Simulation summary

Ca$_2$Na$_2$SeTeF$_2$ in P4mm / DFT (PBEsol) / electron band mass: 0.30 m_0